formula & system & functional & remark & result \\
\hline
vacuum-separated ZrO$_2$ ($\bar{1}$11) slab containing 6 cation layers and constructed from the monoclinic structure (space group P21/c) & bare, defects per 44 Å²: 1 Be on Zr and 1 V_O, dopant position: middle layers & r²SCAN+rVV10 & not checked against measurements & solution energy (taking up wurtzite BeO and giving off monoclinic ZrO2) 3.238 eV per Be; magnitude of the change on doping in the vacuum-level step 0.31 eV \\
a free-standing (001) film of 6 cation layers cut from monoclinic (P21/c) Hf0.5Zr0.5O2 & Hf and Zr in alternate planes, 2×1 cell, bare, doped with 1 Be for Hf and 1 O vacancy per 53 Å² cell, dopants in the middle layers & LDA on r²SCAN+rVV10 geometries & not checked against measurements & solution energy (taking up wurtzite BeO and giving off monoclinic HfO2) 2.456 eV per Be \\